First-principles data

When a 4-layer stack of GaS in AbbA BccB CaaC AbbA stacking (sites lettered from the bottom, anions in capitals) is calculated with rev-vdW-DF2 (remark: not checked against measurements), the distance between neighboring atomic planes at the interface of layers 1 and 2 from the bottom is 3.135 Å, the distance between neighboring atomic planes at the interface of layers 2 and 3 from the bottom is 3.121 Å and the distance between neighboring atomic planes at the interface of layers 3 and 4 from the bottom is 3.133 Å.
When a nearest-neighbor N<sub>i</sub>–Al<sub>Ga</sub> pair in wurtzite GaN (+1 charge state, spin-1, near-Cs symmetry) is calculated with HSE, the total spin population on the Al atoms is 0.04 electrons, the total spin population on the Ga atoms is 0.11 electrons and the total spin population on the N atoms is 1.85 electrons.
We ran RPBE + Boltzmann transport on CaNi<sub>2</sub>P<sub>2</sub> (I4/mmm, #139) (remark: the same calculation in r2SCAN missed its lab check) and found that its phonon-limited electrical resistivity along a at 373 K is 25.2 uOhm cm, its ρ<sub>c</sub>(373 K), phonon-limited is 13.1 uOhm cm and its orientationally averaged phonon-limited resistivity at 373 K is 19.3 uOhm cm.
When an O atom (bonded to 2 In and 2 Zn at 1.90 to 2.21 Å) in reduced-density amorphous InGaZnO<sub>4</sub> (ρ = 5.53 g cm⁻³) (quenched structure 2, no defects) is calculated with HSE06 on r2SCAN geometries (remark: such values missed their lab check; a learned potential made the glass), the ¹⁷O quadrupolar coupling constant C_Q is -1.51 MHz.
When Se on O's site in alpha-quartz SiO2 (P3221) (net spin 1 μB at charge -1 and 0 μB at charge -2, in a metastable form at charge -1) is calculated with r²SCAN (remark: one charge is never the lowest (negative U); such energies were too low in their lab check), the vertical emission energy for radiative capture of an electron by the defect in charge state -1 is 1.09 eV, the vertical photoionization energy for electron emission from charge state -2 is 2.99 eV, the vertical transition energy for radiative hole capture, initial charge state -2 is 3.62 eV and the vertical optical ionization energy, hole to the valence band, initial charge state -1 is 5.52 eV.
When pentakis(dimethylamido)tantalum adsorbed on a full inhibitor layer of butanethiol (bound by BuSH → C4H9S* + ½ H2; 5.7 per nm²), less one molecule per cell, on bare ruthenium(0001) (slab cell with a surface area of 1.57 nm²) is calculated with transition-state theory on r2SCAN+rVV10 (remark: not checked against measurements; with estimated vibrations), the base-10 logarithm of the rate constant for desorption of the intact molecule in s⁻¹ at 150 °C is 12.7.
We ran scalar-relativistic ωB97M-V on the O–Zr pair (neutral atoms, isolated) (pair energy minus the sum of the isolated-atom energies, lowest state found) (remark: not checked against measurements) and found that its interatomic potential energy U(r) at r = 0.15 Å is 10534.4 eV, its interatomic potential energy U(r) at r = 0.2 Å is 6189.6 eV, its interatomic potential energy U(r) at r = 0.25 Å is 3932.1 eV, its interatomic potential energy U(r) at r = 0.3 Å is 2583.3 eV, its interatomic potential energy U(r) at r = 0.35 Å is 1756.8 eV and its interatomic potential energy U(r) at r = 0.4 Å is 1236.3 eV.
When the polar Pca2₁ phase of Hf<sub>0.5</sub>Zr<sub>0.5</sub>O<sub>2</sub> with 6.25 cat.% Ti ((111) thin film under +2% epitaxial strain, equal biaxial, one Hf<sub>15</sub>Zr<sub>15</sub>Ti<sub>2</sub>O<sub>64</sub> SQS supercell, single-domain, Cartesian 1 along the longest lattice vector of the polar cell, 3 along +P with fluorite as the zero of polarization) is calculated with r2SCAN+rVV10 (remark: not checked against measurements), the e<sub>33</sub> is -1.91 C m⁻², the e<sub>31</sub> is -3.48 C m⁻², the e<sub>32</sub> is -2.30 C m⁻², the e<sub>15</sub> is -0.64 C m⁻² and the e<sub>24</sub> is 0.62 C m⁻².
We ran RPBE on La_ad on Si-terminated LaSi<sub>2</sub>(112) (ThSi<sub>2</sub> prototype) (unreconstructed, termination with the lowest surface energy) (remark: the same calculation in r2SCAN missed its lab check on pure metals' adatoms; uses lower magnetic states in which it wasn't relaxed; this ideal face wouldn't be stable in equilibrium) and found that its migration energy perpendicular to [-110] is 1.09 eV and its activation energy for diffusion perpendicular to [-110] (formation + migration), stoichiometric crystal at 300 °C is 3.90 eV.
We ran rev-vdW-DF2 on splitting of Al(CH<sub>3</sub>)<sub>2</sub>* into Al(CH<sub>3</sub>)* + CH<sub>3</sub>* on the mixed aluminum/nickel-terminated NiAl(110) surface and found that its Al-C bond length in the transition state (breaking bond) is 3.01 Å, its magnitude of the TS imaginary frequency with the slab atoms held fixed is 72 cm-1, its net charge on the adsorbate at the saddle point (Bader partitioning) is 0.22 e and its ZPE(TS) − ZPE(reactant state) is -0.01 eV.
When La<sub>7</sub>Pd<sub>3</sub> (P6<sub>3</sub>mc, #186) (relaxed using the r2SCAN functional) is calculated with r2SCAN + Boltzmann transport with a constant mean free path (remark: not checked against measurements), the transverse orbital magnetoresistance Δρ/ρ at Bλ = 100 T nm (averaged over three axes) is 5.0 %, the transverse orbital magnetoresistance Δρ/ρ at Bλ = 1000 T nm (averaged over three axes) is 130 %, the longitudinal orbital MR (three-axis average, field × mean free path = 100 T nm) is 2.3 % and the longitudinal orbital MR (three-axis average, field × mean free path = 1000 T nm) is 39 %.
We ran B2GP-PLYP-D3(BJ)//ωB97X-D3(BJ) on electron-impact ion-pair formation from gas-phase SnOCl2 giving SnCl2⁺ and O⁻ (remark: not checked against measurements) and found that its minimum energy thermochemically required for the reaction at 0 K is 10.86 eV.